Calculated properties

Calculations on the thermal ALD cycle MoCl4 / purge / (CH3)2NNH2 / purge for Mo on Mo(110) (doses: 10 Pa for 2 s then 100 Pa for 10 s, with 5 s purges) with a mean-field microkinetic model on r2SCAN+rVV10//rev-vdW-DF2 (worse than guessing on published processes) (remark: this model missed its lab check; no growth of Mo, with solid MoCl2 favoured; that may be false, as this functional puts deposition too far uphill) yield a net Mo growth per cycle (400 °C) of 0.00 atoms/nm².